| formula | case | method | remark | size of the quadrupole coupling C_Q of ¹⁷O (mean over 15 sites) [MHz] | size of the quadrupole coupling C_Q of ¹⁷O (lowest of 15 sites) [MHz] | size of the quadrupole coupling C_Q of ¹⁷O (highest of 15 sites) [MHz] | scatter (1σ) of the size of the quadrupole coupling C_Q of ¹⁷O (over 15 sites) [MHz] |
|---|---|---|---|---|---|---|---|
| amorphous InGaZnO4 | O atom (of those within 4 Å) whose 1s level changes most at an O vacancy holding two H (charge 0) | HSE06 on r2SCAN geometries | such values missed their lab check; a learned potential made the glass; some sites aren't minima in HSE06; some sites include a lasting rearrangement of the glass | 4.12 | 1.79 | 5.36 | 1.12 |